First-principles data

| formula | system | method | remark | oxygen-17 quadrupolar coupling C_Q [MHz] |
|---|---|---|---|---|
| low-density a-InGaZnO4 model with ρ = 5.53 g·cm⁻³ | O atom (bonded to 1 In, 1 Ga and 1 Zn at 1.84 to 2.09 Å), quenched, defect-free, sample ID 7 | LAK on r2SCAN geometries | such values missed their lab check; a learned potential made the glass | 3.52 |